Calculated properties

1. Ca$_4$As$_2$BrI (space group R$\bar{3}$m, no. 166): AM05 electron band mass 0.45 mₑ
2. CsKAg2O4 (space group C2): LDA (remark: doubtful: it relaxed to a cell whose proportions differ from the given one's by over 8%) electron band mass 1.80 mₑ
3. Ag$_2$LiSO$_4$F (space group P$\bar{4}$2m, no. 111): BLYP electron band mass 0.47 mₑ
4. SnSiSSe$_3$ (space group P3m1, no. 156): rVV10 electron band mass 0.32 mₑ
5. CsBiTe2 (space group R3m): r2SCAN electron band mass 0.17 mₑ
6. MgCsRbCl$_4$ (space group I4mm, no. 107): OFR2 electron band mass 0.41 mₑ
7. RbHI$_2$ (space group I4/mcm, no. 140): sX-LDA electron band mass 0.70 mₑ
8. ZnSiPSb (space group Cc, no. 9): PBEsol electron band mass 0.37 mₑ
9. Sr$_5$Se$_2$S$_2$Te (space group Cm, no. 8): r2SCAN (remark: doubtful) electron band mass 0.40 mₑ
10. K3RbZnAs2 (space group R3m): MN15-L electron band mass 0.26 mₑ
11. CaSrSi (space group P4$_2$/mmc, no. 131): HLE17 (remark: doubtful) electron band mass 0.72 mₑ
12. Cs$_4$PI (space group R$\bar{3}$m, no. 166): TASK electron band mass 0.41 mₑ